First-principles data

amorphous 2:3:1 indium-gallium-zinc oxide, In atom (bonded to 5 O; 2.18 Å from the defect) at an O vacancy (charge +2; the missing O was bonded to 1 In and 2 Ga; nearest metals Ga at 2.2 Å, In at 2.2 Å, Ga at 2.8 Å, Zn at 3.0 Å and In at 3.1 Å) by r²SCAN (remark: such values missed their lab check, which had only other elements; a learned potential made the glass) -> quadrupole coupling C_Q of ¹¹⁵In 330 MHz, field-gradient asymmetry η 0.89
Si–Si bond cleavage in Si(OH)3-Si(SiH3)(GeH3)2 (SiGe cluster model) by H2O in aqueous solution, associative pathway in pure water, 3 extra explicit H2O by PBE0-D3(BJ)/SMD//B3LYP-D4 (remark: this method missed its lab check) -> Gibbs energy barrier at 25 °C (largest rise from the reactants or any minimum reached first) 78.0 kJ/mol, log10 of the Eyring rate per bond in s⁻¹ (25 °C, in pure water) -0.9
α-quartz SiO2 (space group P3_221, no. 154), gallium-magnesium pair (GaSi–MgSi), charge -1, atom: Mg with 4 O at 1.81 to 2.02 Å, part of the defect by r²SCAN -> Bader charge of Mg (ground state) 1.68 e
monoclinic Ga2O3, calcium dopant on a gallium site (CaGa), S = 1/2 center of charge 0 and roughly C1 symmetry, on the Ga site coordinated by 6 O at 2.00 Å on average by DD-PBE0 on HSE06 geometries -> net spin on all the Ca atoms 0.00 electrons, net spin on all the Ga atoms -0.01 electrons, net spin on all the O atoms 1.02 electrons